Calculated properties

- hexagonal Sc (space group P6_3/mmc), 1/3[-12-10](10-10) slip: RPBE on r2SCAN geometries (remark: not checked against measurements) unstable stacking fault energy (relaxed only along the normal) 224 mJ/m²
- gaseous LaCl3(NCMe), NCMe: acetonitrile: PBE0-D3(BJ) La-Cl distance (centre to ligand) 2.598 Å, La-N distance (centre to ligand) 2.624 Å, intrinsic atomic orbital charge on the central La 1.12 e, Bader charge on the central La 2.12 e
- reaction of gaseous TiBr4 with 6 SiH4(g) to give solid TiSi2, 4 SiH3Br(g) and 6 H2(g): r2SCAN+rVV10//rev-vdW-DF2 (remark: this method missed its lab check, putting depositions too far uphill) electronic reaction energy 0.04 eV, reaction free energy with each gas at 1 bar (200 °C) -1.66 eV, reaction free energy with each gas at 1 bar (300 °C) -1.98 eV, reaction free energy with each gas at 1 bar (400 °C) -2.32 eV
- free-standing (101)-cut membrane of rutile-structured SnO2 (P42/mnm) comprising 6 cationic layers, with 1 HCl taken up on each face per 27 Å² cell: LDA on r2SCAN+rVV10 geometries (remark: not checked against measurements; sensitive to the arrangement of H) magnitude of the difference between its faces' vacuum levels 0.00 eV
- Ge–Rb pair (neutral atoms, isolated), lowest electronic state found, classical scattering by the repulsive part of the potential, by centre-of-mass energy: scalar-relativistic ωB97M-V (remark: not checked against measurements) momentum-transfer cross section (at 100 eV) 4.43 Å², momentum-transfer cross section (at 300 eV) 2.64 Å², momentum-transfer cross section (at 1000 eV) 1.42 Å², momentum-transfer cross section (at 3000 eV) 0.747 Å²
- gas-phase reaction [AlCl2(OiPr)]2 → 2 AlCl2(OiPr): r2SCAN-D4//PBE0-D3(BJ) (remark: not checked against measurements) dissociation enthalpy at 298 K 307.2 kJ/mol
- amorphous In-Zn oxide (In:Zn = 1:5), O atom (bonded to 1 In and 3 Zn at 1.91 to 2.25 Å), defect-free, quenched sample 1: r2SCAN (remark: such values missed their lab check; a learned potential made the glass) quadrupole coupling C_Q of ¹⁷O 2.61 MHz, field-gradient asymmetry η 0.61
- amorphous Al2O3 with 7.2 OH/nm², reaction MoCl5 → MoCl4* + Cl* at a full inhibitor layer of trichloro(propyl)silane (bound by Si(nPr)Cl3 + H* → SiC3H7Cl2* + HCl; 2.7 per nm²), 1.11 nm² cell, gas at 10 Pa: transition-state theory on optB88-vdW//r2SCAN+rVV10 (remark: not checked against measurements; from a constrained structure, not a true saddle; in the adsorbed product the ligand only bridges to the surface; one patch of a glass that a learned potential made; the product can fall back, so it assumes a further step that takes 1 s; the slab has a lower form; with estimated vibrations) log10 of the net rate per site in s⁻¹, ignoring competing reactions (250 °C) -16.2, log10 of the net rate per site in s⁻¹, ignoring competing reactions (400 °C) -15.7, log10 of the net rate per site in s⁻¹, ignoring competing reactions (550 °C) -15.3
- D024 ZrPd3 (space group P63/mmc), r2SCAN structure: LAK + Boltzmann transport with a constant relaxation time (remark: the same calculation in r2SCAN missed its lab check on Hall coefficients for a constant mean free path; a component's sign depends on the scattering that is assumed) ordinary weak-field Hall coefficient at 295 K (negative if electron-like) (field along a) 8.84 ×10⁻¹⁰ m³/C, ordinary weak-field Hall coefficient at 295 K (negative if electron-like) (field along c) 24.4 ×10⁻¹⁰ m³/C, ordinary weak-field Hall coefficient at 295 K (negative if electron-like) (averaged over directions) 14.0 ×10⁻¹⁰ m³/C
- La2O3(0001) (hexagonal, hydroxylated, 10.0 OH/nm²), reaction O-H* + HfCl4 → O-HfCl3* + HCl, 1.20 nm² cell: rev-vdW-DF2//r2SCAN+rVV10 (remark: r2SCAN+rVV10 missed its lab check on barriers; a higher saddle may lie on the way; includes a rearrangement of the surface; other bonds change too; the saddle may be that of another motion; the slab has a lower form; the surface has many forms, and lower ones may exist) activation barrier (from the adsorbed state) 1.35 eV
- Ti-O bond breaking by HF2⁻(aq) in TiO2 modeled as a TiF3-OTi(OH)3 cluster, 3 further explicit waters, etchant at 1 mol/L, a path on which the metal first binds the new group: ωB97M-V/C-PCM//B3LYP-D4 (remark: this method missed its lab check; the change with temperature is unreliable; the metal has fewer neighbors than in many solids, so may react far more easily than its film; the metal may hold too few waters; ωB97M-V's barriers on metals are below measured ones; forms with a further bridge, which can be much lower, were left out) log10 of the Eyring rate per bond in s⁻¹ (80 °C, 1 mol/L of etchant) 5.9
- gaseous TiCl3(NCO)⁺, doublet, cation of: trichloro(isocyanato)titanium: ωB97X-D3(BJ) shortest Ti-Cl distance (center to ligand) 2.113 Å, longest Ti-Cl distance (center to ligand) 2.119 Å, Ti-N distance 2.065 Å, smallest Cl-Ti-Cl angle 113 degrees, largest Cl-Ti-Cl angle 114 degrees, smallest Cl-Ti-N angle 98 degrees
- cleavage of hydrogen from surface-bound SiHBr, with SiBr and H both staying adsorbed, on tetragonal MoSi2(112) terminated by silicon: optB88-vdW//rev-vdW-DF2 (remark: not checked against measurements; the surface itself rearranges) reaction energy (each species adsorbed separately) -0.08 eV
- β-Si3N4(0001) (NH2: 6.0/nm², NH: 6.0/nm²), reaction N-SiH(NMe2)2* + NH2 → N-Si(NMe2)2* + NH3 (hydrogen abstraction by a radical; following N-H* + SiH(NMe2)3 → N-SiH(NMe2)2* + HNMe2; the grafted Si is bonded to one NH of the surface), 1.50 nm² cell: HSE06-D3(BJ)//r2SCAN+rVV10 (remark: not checked against measurements; no saddle was found) overall barrier (largest rise from any state to a later one, desorption included) 0.29 eV
- gas-phase electron-impact dissociative ionization e + FeOCl2 → FeCl2⁺ + O + 2e: PBE0-D3(BJ)//ωB97X-D3(BJ) (remark: not checked against measurements; the double hybrid and the other functionals disagree) thermochemical threshold energy at 0 K 12.18 eV
- non-crystalline In–Ga–Zn oxide with [In]:[Ga]:[Zn] = 5:1:3, Zn atom (bonded to 5 O; 3.95 Å from the defect) at an O vacancy holding one H (charge -1; as H on metal; the missing O was bonded to 1 Ga and 2 Zn; nearest metals Zn at 2.0 Å, Zn at 2.0 Å, Ga at 2.1 Å, In at 2.6 Å and Ga at 3.3 Å): r2SCAN (remark: such values missed their lab check; a learned potential made the glass; metals trap two of the electrons, and in HSE06 such forms are almost never as stable as charge +1) quadrupole coupling C_Q of ⁶⁷Zn 14.3 MHz, field-gradient asymmetry η 0.04
- anatase cell of 12 TiO2 units in which boron replaces 2 of the titanium atoms and 1 oxygen atom is missing, lowest arrangement found, stress-free, space group P1, the ideal anatase cell's axes a ≤ b: PBEsol (remark: the same calculation in r2SCAN+rVV10 missed its lab check; the cell is polar, so this may be a frozen ferroelectric's response) soft-mode frequency along a 271 cm-1, soft-mode frequency along b 253 cm-1, soft-mode frequency along c 309 cm-1, soft-mode share of the ionic permittivity along a 0.08, soft-mode share of the ionic permittivity along b 0.10, soft-mode share of the ionic permittivity along c 0.08
- the gas-phase dissociative electron attachment e⁻ + CH2C≡CH → C2H + CH2⁻, parent molecule: propargyl radical: r2SCAN-D4//ωB97X-D3(BJ) (remark: not checked against measurements) thermochemical threshold energy at 0 K 5.73 eV
- baddeleyite-type HfO2, B replacing Hf, charge +1, spin 1, about C1 symmetry, nucleus: B with 3 O at 1.36 to 1.40 Å and 1 Hf at 2.55 Å, part of the defect, 3.08 Å from the atom with the most spin: HSE06 (remark: a lower, rearranged state exists; in a test radical the isotropic part was over 25% off the all-electron value) principal ¹¹B hyperfine value (smallest in size) -0.13 MHz, principal ¹¹B hyperfine value (middle in size) 0.43 MHz, principal ¹¹B hyperfine value (largest in size) -0.83 MHz, core-polarization part of the isotropic ¹¹B hyperfine coupling 0.06 MHz
- Si4O5N2 with an amorphous structure, one Xe atom, at one cell's bottleneck, in a ring of 6 Si, 3 N and 3 O atoms, centred 1.94 Å from the nearest atom of the undisturbed glass, closest contact Xe to Si 2.79 Å: r2SCAN+rVV10 (remark: not checked against measurements; a learned potential made the glass) barrier to permeation (highest point of the easiest path through the glass, relative to the free gas) 4.02 eV, barrier to diffusion (highest point of the easiest path through the glass, relative to the lowest site) 4.22 eV, zero-point correction to the barrier to permeation 0.02 eV
- F-loss channel forming HfCl3⁻ in DEA to gaseous HfFCl3: ωB97M-V//ωB97X-D3(BJ) (remark: not checked against measurements) thermochemical threshold energy at 0 K 5.52 eV
- gas-phase unimolecular decomposition of the AsH3 cation to AsH2 + H⁺: ωB97M-V//ωB97X-D3(BJ) (remark: not checked against measurements) dissociation energy at 0 K 6.84 eV
- a (100) superlattice of rutile TiO2 and ZrO2, 1 and 1 cation planes in turn, stress-free, space group Cmc21: HSE06 on r2SCAN+rVV10 geometries (remark: not checked against measurements) calculated band gap 4.2 eV
- HfF4(100) facet, reaction Hf(acac)3* + F* → Hf vacancy + HfF(acac)3(g) at a top Hf atom (originally bonded to 6 F), 1.52 nm² cell: ωB97M-V//r2SCAN+rVV10 (remark: not checked against measurements; a state may be metastable) desorption energy of the etch product 4.45 eV